the reaction CHCO* → CHC* + O* on Mo(110) | r2SCAN+rVV10//rev-vdW-DF2 (remark: the same calculation in rev-vdW-DF2 missed its lab check) | activation energy from the adsorbed reactant: 0.73 eV
bond scission of adsorbed C2H5 that gives CH3CH* and H* on ruthenium (0001) | r2SCAN+rVV10//rev-vdW-DF2 (remark: the same calculation in rev-vdW-DF2 missed its lab check) | activation energy from the adsorbed reactant: 0.23 eV